Calculated properties

CH3Br adsorbed on Si-terminated ZrSi2(021) (c < a < b) by r2SCAN+rVV10//rev-vdW-DF2 (remark: the same calculation in rev-vdW-DF2 missed its lab check on binding energies) -> G_ads (harmonic), 10 Pa, 200 °C 0.53 eV, G_ads (harmonic), 10 Pa, 300 °C 0.75 eV, G_ads (harmonic), 10 Pa, 400 °C 0.97 eV
Cu(iPr-amd) adsorbed on Al/Cu-terminated θ-CuAl2(101), iPr-amd: N,N'-diisopropylacetamidinate by r2SCAN+rVV10//rev-vdW-DF2 (remark: the same calculation in rev-vdW-DF2 missed its lab check on binding energies) -> G_ads (harmonic), 10 Pa, 200 °C -3.50 eV, G_ads (harmonic), 10 Pa, 300 °C -3.17 eV, G_ads (harmonic), 10 Pa, 400 °C -2.85 eV
Al(N(CH3)2)2Cp adsorbed on Al-terminated D023-ZrAl3(110) by optB88-vdW//rev-vdW-DF2 (remark: the same calculation in rev-vdW-DF2 missed its lab check on binding energies) -> G_ads (harmonic), 10 Pa, 200 °C -1.37 eV, G_ads (harmonic), 10 Pa, 300 °C -1.03 eV, G_ads (harmonic), 10 Pa, 400 °C -0.69 eV
surface-bound MoOBr on silicon-terminated Mo5Si3(110) by RPBE//rev-vdW-DF2 (remark: the same calculation in rev-vdW-DF2 missed its lab check on binding energies) -> G_ads (harmonic), 10 Pa, 200 °C -2.13 eV, G_ads (harmonic), 10 Pa, 300 °C -1.82 eV, G_ads (harmonic), 10 Pa, 400 °C -1.52 eV
adsorbed HCN on Al/Ru-terminated RuAl(110) by RPBE//rev-vdW-DF2 (remark: the same calculation in rev-vdW-DF2 missed its lab check on binding energies) -> G_ads (harmonic), 10 Pa, 200 °C -0.21 eV, G_ads (harmonic), 10 Pa, 300 °C 0.05 eV, G_ads (harmonic), 10 Pa, 400 °C 0.30 eV
Ni(111) with adsorbed AlCl3 by RPBE//rev-vdW-DF2 (remark: the same calculation in rev-vdW-DF2 missed its lab check on binding energies; some starts fell apart, so it may be short-lived) -> G_ads (harmonic), 10 Pa, 200 °C 0.55 eV, G_ads (harmonic), 10 Pa, 300 °C 0.79 eV, G_ads (harmonic), 10 Pa, 400 °C 1.03 eV
CH3Br adsorbed on Sc/Si-terminated ScSi(010) (axes c < a < b) by RPBE//rev-vdW-DF2 (remark: the same calculation in rev-vdW-DF2 missed its lab check on binding energies) -> G_ads (harmonic), 10 Pa, 200 °C 0.90 eV, G_ads (harmonic), 10 Pa, 300 °C 1.11 eV, G_ads (harmonic), 10 Pa, 400 °C 1.32 eV
surface-bound CO2 on aluminum-terminated Ni2Al3(10-11) by RPBE//rev-vdW-DF2 (remark: the same calculation in rev-vdW-DF2 missed its lab check on binding energies) -> G_ads (harmonic), 10 Pa, 200 °C 0.00 eV, G_ads (harmonic), 10 Pa, 300 °C 0.26 eV, G_ads (harmonic), 10 Pa, 400 °C 0.51 eV
surface-bound CH3N(CH3)CH2CH2NCH2 on aluminum-terminated NiAl(100) by RPBE//rev-vdW-DF2 (remark: the same calculation in rev-vdW-DF2 missed its lab check on binding energies) -> G_ads (harmonic), 10 Pa, 200 °C -0.20 eV, G_ads (harmonic), 10 Pa, 300 °C 0.13 eV, G_ads (harmonic), 10 Pa, 400 °C 0.46 eV
adsorbed HfBr4 on Hf/N-terminated HfN(100) by RPBE//rev-vdW-DF2 (remark: the same calculation in rev-vdW-DF2 missed its lab check on binding energies) -> G_ads (harmonic), 10 Pa, 200 °C -1.16 eV, G_ads (harmonic), 10 Pa, 300 °C -0.87 eV, G_ads (harmonic), 10 Pa, 400 °C -0.59 eV
Al(C2H5)2I adsorbed on Al-terminated Al3Ti(110) by rev-vdW-DF2 (remark: this method missed its lab check on binding energies; some starts fell apart, so it may be short-lived) -> G_ads (harmonic), 10 Pa, 200 °C -0.02 eV, G_ads (harmonic), 10 Pa, 300 °C 0.26 eV
Pt(111) with adsorbed H2O2 by r2SCAN+rVV10//rev-vdW-DF2 (remark: the same calculation in rev-vdW-DF2 missed its lab check on binding energies; some starts fell apart, so it may be short-lived) -> G_ads (harmonic), 10 Pa, 200 °C 0.45 eV, G_ads (harmonic), 10 Pa, 300 °C 0.67 eV, G_ads (harmonic), 10 Pa, 400 °C 0.89 eV
SiBrI3 adsorbed on the silicon-terminated (021) face of the C49 polymorph of TiSi2 (a axis shortest, b axis longest) by optB88-vdW//rev-vdW-DF2 (remark: the same calculation in rev-vdW-DF2 missed its lab check on binding energies; some starts fell apart, so it may be short-lived) -> G_ads (harmonic), 10 Pa, 200 °C 0.63 eV, G_ads (harmonic), 10 Pa, 300 °C 0.90 eV, G_ads (harmonic), 10 Pa, 400 °C 1.17 eV
Rh(100) with adsorbed AlF by rev-vdW-DF2 (remark: this method missed its lab check on binding energies) -> G_ads (harmonic), 10 Pa, 200 °C -2.43 eV, G_ads (harmonic), 10 Pa, 300 °C -2.19 eV, G_ads (harmonic), 10 Pa, 400 °C -1.96 eV
Ir(CH2CHCHCH2)Cp adsorbed on Ir(100) by r2SCAN+rVV10//rev-vdW-DF2 (remark: the same calculation in rev-vdW-DF2 missed its lab check on binding energies) -> G_ads (harmonic), 10 Pa, 200 °C -0.61 eV, G_ads (harmonic), 10 Pa, 300 °C -0.34 eV, G_ads (harmonic), 10 Pa, 400 °C -0.07 eV
SiCl3F/HfSi(210) adsorption system (Si-terminated surface, crystal axes chosen so that b < c < a) by rev-vdW-DF2 (remark: this method missed its lab check on binding energies) -> G_ads (harmonic), 10 Pa, 200 °C 0.63 eV, G_ads (harmonic), 10 Pa, 300 °C 0.87 eV, G_ads (harmonic), 10 Pa, 400 °C 1.11 eV